Calculated properties

With r2SCAN+rVV10, we obtain for monoclinic K₂Ge₃Cl₈ [C2/m] a calculated band gap of 3.27 eV.

With r2SCAN+rVV10, we obtain for In4GeSb2Te [I-42m] a calculated band gap of 0.14 eV.

Calculations on tetragonal CaLa₂YRu intermetallic [P4/mmm] with DFT-r2SCAN yield a calculated band gap of 0.00 eV.

Calculations on CaNiAs [P63/mmc] with DFT-r2SCAN yield a calculated band gap of 0.00 eV.

Calculations on tetragonal strontium gold germanide (Sr₂Au₅Ge) [I4mm] with DFT-r2SCAN yield a calculated band gap of 0.00 eV.

With DFT-HSE06, we obtain for orthorhombic thorium silicide (ThSi) [Pnma] a calculated band gap of 0.00 eV.

Calculations on triclinic Sr₅Al₁₀Si₁₄O₄₈ [P1] with DFT-r2SCAN yield a calculated band gap of 5.01 eV.

Calculations on KMg2AlF8 [C2/m] with DFT-HSE06 yield a calculated band gap of 8.84 eV.

Calculations on rhombohedral mercury tin bromide (Hg₂SnBr₂) [R-3m] with DFT-HSE06 yield a calculated band gap of 1.36 eV.

With DFT-r2SCAN, we obtain for ScZr2Ni9 [P4/mmm] a calculated band gap of 0.00 eV.

Calculations on Mn3Al2Si3O12 [Ia-3d] with DFT-HSE06 yield a calculated band gap of 5.38 eV.

With r2SCAN+rVV10, we obtain for monoclinic CsAuP₂S₇ [C2/c] a calculated band gap of 1.69 eV.

With DFT-HSE06, we obtain for monoclinic thallium magnesium uranium selenide (Tl₂MgUSe₄) [P2/m] a calculated band gap of 1.67 eV.

With DFT-HSE06, we obtain for triclinic La₂SiO₄(CN₂) [P-1] a calculated band gap of 5.20 eV.

Calculations on orthorhombic NdPtSn intermetallic [Pnma] with DFT-r2SCAN (remark: 4f levels left out) yield a calculated band gap of 0.00 eV.

With DFT-HSE06, we obtain for monoclinic K₂CuSi₄O₁₀ [P2₁/m] a calculated band gap of 4.64 eV.

Calculations on Ti3Nb3Ge4 [Amm2] with DFT-r2SCAN yield a calculated band gap of 0.00 eV.

Calculations on monoclinic Zn(HSeO₃)₂ [P2₁/c] with DFT-HSE06 yield a calculated band gap of 5.90 eV.

Calculations on monoclinic (SBr₃)(AsF₆) [P2₁/c] with r2SCAN+rVV10 yield a calculated band gap of 2.77 eV.

Calculations on tetragonal calcium lanthanum cobalt arsenide (CaLaCo₄As₄) [P4/mmm] with DFT-r2SCAN yield a calculated band gap of 0.00 eV.

With DFT-HSE06, we obtain for rhombohedral strontium nickel silicide (Sr₂NiSi) [R3m] a calculated band gap of 0.00 eV.

With r2SCAN+rVV10, we obtain for monoclinic Ba₂AlSiP [P2₁/m] a calculated band gap of 0.36 eV.

Calculations on orthorhombic europium ytterbium indium sulfide (EuYbInS₄) [Pnma] with r2SCAN+rVV10 yield a calculated band gap of 0.00 eV.

Calculations on MgFeO3 [R-3] with DFT-HSE06 yield a calculated band gap of 1.69 eV.